Calculated properties

LiSrYS3 (space group C2/m); HSE; calculated direct band gap 2.79 eV
Ga2SiSe (space group I-42d); r2SCANh; calculated direct band gap 2.01 eV; calculated band gap in the presence of spin-orbit coupling 1.77 eV; ρ_calc 4.44 g/cm3; energy relative to the most stable decomposition products 35 meV per atom
potassium cyanamide (space group C2/m); HSE; calculated direct band gap 4.74 eV
Sn4GeTe4Se (space group R3m); HSE; calculated direct band gap 0.45 eV; calculated band gap in the presence of spin-orbit coupling 0.17 eV
ferroelectric strontium bismuth tantalate; HSE; calculated direct band gap 3.81 eV; calculated band gap in the presence of spin-orbit coupling 3.78 eV; ρ_calc 8.60 g/cm3; energy relative to the most stable decomposition products -12 meV per atom; vs expt.: band gap = 3.94 eV (photoconductivity), density = 8.785 g/cm³ (orthorhombic layered perovskite, theoretical density from lattice constants)
perovskite dysprosium indate; HSE (remark: 4f levels left out); calculated direct band gap 4.30 eV
CuZn2GaTe4 (space group I-42m); HSE06+D3; calculated direct band gap 1.91 eV; calculated band gap in the presence of spin-orbit coupling 1.62 eV; ρ_calc 5.98 g/cm3; energy relative to the most stable decomposition products 4 meV per atom
potassium pentafluorotellurate (space group Pbcm); HSE; calculated direct band gap 7.02 eV
LiCuIn2Te4 (space group I-4); HSE06+D3; calculated direct band gap 1.79 eV; calculated band gap in the presence of spin-orbit coupling 1.51 eV; ρ_calc 5.65 g/cm3; energy relative to the most stable decomposition products 5 meV per atom
cobalt chromate (space group Cmcm); HSE; calculated direct band gap 2.31 eV
NaScSnO4 (space group Pmc2_1); HSE; calculated direct band gap 4.66 eV; calculated band gap in the presence of spin-orbit coupling 4.56 eV; ρ_calc 5.00 g/cm3; energy relative to the most stable decomposition products 6 meV per atom
Rb2TcBr6 (space group Fm-3m); HSE; calculated direct band gap 2.59 eV